crystal  space group  method  compression modulus [GPa]
KGe3AsP2  Pnma  r2SCAN+rVV10  20